DFT results

Calculations on Ga4 In1 P4 Sb1 (R3m, no. 160) with r2SCAN0 yield a theoretical smallest direct gap of 1.375 eV.
With HSE06 hybrid DFT, we obtain for As2 Ba4 Br1 Cl1 (P2/m, no. 10) a theoretical smallest direct gap of 1.840 eV.
Calculations on CsRb2Au3P2 (R-3m) with SCAN yield a theoretical smallest direct gap of 1.400 eV.
With DD-r2SCANH, we obtain for zinc-blende AlAs (+1% biaxial strain in the (111) plane) a theoretical smallest direct gap of 2.911 eV. Measurements on unstrained AlAs (F-43m) find a smallest direct gap of 3.0 eV (300 K).
With DD-r2SCANH, we obtain for Ca3BiBrCl2 (P4/mmm) a theoretical smallest direct gap of 3.311 eV.
With BEEF-vdW, we obtain for Ca2Ga2S5 (P-3m1) a theoretical smallest direct gap of 0.664 eV.
With HSE06+D3, we obtain for F1 H1 S1 (P2_12_12_1, no. 19) (remark: doubtful: two programs disagree under rVV10) a theoretical smallest direct gap of 3.713 eV.
With HSE06 hybrid DFT, we obtain for Al1 B3 N4 (Cm, no. 8) (+0.8% uniaxial strain along [100]) a theoretical smallest direct gap of 4.405 eV.
Calculations on C3 Ge2 Zr1 (Imm2, no. 44) (on the lattice of ZrSi2C3) with EV93 yield a theoretical smallest direct gap of 0.847 eV.
Calculations on In2S3 (C2/m) with HSE06 hybrid DFT yield a theoretical smallest direct gap of 1.867 eV. In experiments on In2S3 (β, tetragonal, spinel type, I41/amd), the smallest direct gap is 2.03 eV.
Calculations on Li1 Sb1 Sr1 (P-6m2, no. 187) (on the lattice of SrLiBi) with GW (G0W0 from r2SCAN) yield a theoretical smallest direct gap of 1.787 eV.
With SCAN+rVV10, we obtain for Al2 Ir3 Mn3 Ta3 Tl1 (Imm2, no. 44) (-0.75% biaxial strain in the (001) plane) a theoretical smallest direct gap of 0.808 eV.
Calculations on Zn3S2Se (Cmc21) with DFT-LDA yield a theoretical smallest direct gap of 1.720 eV.
With HISS+SOC, we obtain for Pb1 Se4 Zn3 (R3m, no. 160) a theoretical smallest direct gap of 1.912 eV and a hole mass (harmonic mean over directions) of 0.466 m_e.
Calculations on ordered HfS1.75Te0.25 (Pm, no. 6) with HSE06+D3(BJ) yield a theoretical smallest direct gap of 0.279 eV.
With HSE06 hybrid DFT, we obtain for Au1 Na3 S2 (R-3c, no. 167) a theoretical smallest direct gap of 3.966 eV.